First-principles data

When tetragonal RuCoAl2 in I41/amd is calculated with rSCAN, the mean density of states in a window of roughly ±0.4 eV centred on EF is 0.474 states/eV per atom.